First-principles data

crystal & case & method & remark & result \\
\hline
InAlP2 (P-4m2) with Mg on 6.25% of the In sites (6.8×10²⁰ cm⁻³) & ordered alloy, periodic array of neutral dopants, at the undoped r2SCAN lattice, no spin-orbit coupling & HSE06 on r²SCAN geometries & not checked against measurements & ΔE$_V$ on doping (host-core aligned) 0.074 eV; remaining spectral weight at the top of the valence band 98 %; atom-projected weight of Mg at the valence band edge E$_V$ 0.4 %; E$_C$(doped) − E$_C$(undoped) with the host cores aligned 0.058 eV; conduction-band-edge spectral weight after doping 99 %; fraction of the conduction band edge state on magnesium 0.5 % \\
ZnTe:As (F-43m, N_As = 5.6×10²⁰ cm⁻³, 3.12% of Te sites) & periodic array of neutral dopants, at the undoped r2SCAN+rVV10 lattice, no spin-orbit coupling & LAK on r²SCAN geometries & not checked against measurements & ΔE$_V$ on doping (host-core aligned) 0.073 eV; remaining spectral weight at the top of the valence band 97 %; atom-projected weight of As at the valence band edge E$_V$ 4.0 %; E$_C$(doped) − E$_C$(undoped) with the host cores aligned 0.014 eV; conduction-band-edge spectral weight after doping 99 %; fraction of the conduction band edge state on arsenic 1.8 % \\
P-4m2 phase of Si$_3$Ge with indium substituted for 0.521% of its silicon atoms (1.9×10²⁰ dopants per cm³) & ordered alloy, periodic array of neutral dopants, site beside 2 Si and 2 Ge, at the undoped r2SCAN lattice, site symmetry mm2, no spin-orbit coupling & r2SCAN & not checked against measurements; another form is close in energy, and other methods may prefer it & ΔE$_V$ on doping (host-core aligned) 0.071 eV; remaining spectral weight at the top of the valence band 83 %; atom-projected weight of In at the valence band edge E$_V$ 3.5 %; E$_C$(doped) − E$_C$(undoped) with the host cores aligned 0.012 eV; conduction-band-edge spectral weight after doping 99 %; fraction of the conduction band edge state on indium 0.3 % \\
diamond (Fd-3m) with Sb_C defects at a concentration of 5.5×10²¹ cm⁻³ (site fraction 3.12%) & periodic array of neutral dopants, at the undoped r2SCAN lattice, no spin-orbit coupling & TASK on r²SCAN geometries & not checked against measurements & ΔE$_V$ on doping (host-core aligned) 0.270 eV; remaining spectral weight at the top of the valence band 82 %; atom-projected weight of Sb at the valence band edge E$_V$ 12 %; E$_C$(doped) − E$_C$(undoped) with the host cores aligned -0.268 eV; conduction-band-edge spectral weight after doping 90 %; fraction of the conduction band edge state on antimony 17 % \\